## VOCl [Pmmn], sheet, 2 layers
LDA+U results
EA: 5.2 eV